A Ga atom (bonded to 4 O; 2.46 Å from the defect) at interstitial H (charge -1; as a hydroxyl; nearest metals Ga at 2.5 Å, Zn at 2.5 Å, In at 2.7 Å, Zn at 3.0 Å and In at 3.1 Å) in amorphous InGaZnO$_4$ with a low mass density of 5.24 g cm⁻³ was studied in DFT-r2SCAN (remark: not checked against measurements; a learned potential made the glass; it may ionize in a larger cell; metals trap two of the electrons, and in HSE06 such forms are almost never as stable as charge +1; includes a lasting rearrangement of the glass; without the cell's charged background, about 0.2 eV higher per unit of positive charge; with the core hole its sign may differ), where its initial-state Ga 1s binding-energy shift (relative to its element's mean in the defect-free film) equals -0.05 eV and its initial-state Ga 1s binding-energy shift (relative to the same atom without the defect) equals 0.16 eV.
A C atom (in C4H12NOSi; bonded to 3 H and O) of the adsorbed product of the step O-SiMe2(NMe2)* + N2O → O-SiMe(NMe2)(OMe)* + N2 (earlier: SiMe2(NMe2)2 binds at O-H and loses NMe2 as HNMe2) on (101)-oriented α-cristobalite SiO$_2$ with a single-silanol surface concentration of 4.9 × 10¹⁴ cm⁻² (coverage = 0.61/nm2) was studied in HSE06 ΔSCF on r2SCAN+rVV10 geometries (remark: its lab check passed, but had no case like this; the product may have lower forms), where its core-level C 1s binding energy (from the vacuum level of the adsorbate-free surface, calibrated to one measured line) equals 292.40 eV.